{"formula": "Sn3La6O2", "sg": "I4/mmm", "xc": "MACE-MPA-0 (machine-learned potential)", "wavenumber of the lowest-lying optical phonon at the Brillouin zone centre (negative if imaginary) [cm⁻¹]": 35.08}